IrPdV2 (P4/mmm) by r2SCAN (remark: With all its spins parallel, the crystal lies 22 meV per spin above this order in r2SCAN, which is far less than in the model. So its spins don't follow the model, and none of these values can be relied on) => asymptotic Curie temperature -194 K